Calculated properties

Within HSE06-D3(BJ)//r2SCAN+rVV10, the reaction H(g) + Cl* → HCl(g) (abstraction by a radical) at a surface C atom on otherwise H-passivated C(111) diamond surface (a neighbouring C bears H, 0.88 nm² cell) (remark: not checked against measurements) is found to have an adsorption energy before reaction (negative if bound) of 0.00 eV, a reaction energy (from the separated reactants to the separated products) of -0.75 eV, a reaction energy (from the separated reactants to the adsorbed products, before desorption) of -0.94 eV and a desorption energy of the gaseous product of 0.19 eV.